Q: What does r²SCAN give for a Si vacancy with added H near the interface of HfO2/SiO2 on Si(001) (at a depth of 3.0 Å in Si, measured from interface 1 between its upper (001) face and SiO2) (remark: one site in one model; not checked against measurements)?
A: The energy released on capture of an interstitial H atom from 6.5 Å inside the Si (E_C − E_F = 0 in Si) is 2.15 eV.